Simulation summary

LiCa$_2$LaTi$_4$O$_{12}$ (space group I4/mmm) was studied in DFT-LDA (remark: doubtful), where its effective mass of electrons equals 0.54 m_e.
InGa$_2$Al$_2$N$_5$ (space group Cm) was studied in GGA-PBEsol, where its effective mass of electrons equals 0.20 m_e.
Within GGA-PBEsol, Sr$_3$SeTe$_2$ (space group P-6m2) is found to have an effective mass of electrons of 0.47 m_e.
Sr2BiTaO6 (space group R-3) was studied in r²SCAN (remark: doubtful), where its effective mass of electrons equals 0.54 m_e.
orthorhombic barium titanate was studied in RPBE, where its effective mass of electrons equals 1.04 m_e. In experiments on BaTiO3 (phase not stated), the electron mass is 10 m_e (smallest effective mass, slightly oxygen-deficient).
SrTiN$_2$ (space group P4/nmm) (at 5 GPa) was studied in r²SCAN (remark: doubtful), where its effective mass of electrons equals 0.27 m_e.
Within PBEsol+U, Ge2HfTiO6 (space group P4/mmm) (on the lattice of Sn2HfTiO6) is found to have an effective mass of electrons of 0.26 m_e.
Within GGA-PBEsol, In$_2$GaAlAs$_3$P (space group Cm) (-1.2% biaxial strain in the (001) plane) is found to have an effective mass of electrons of 0.04 m_e.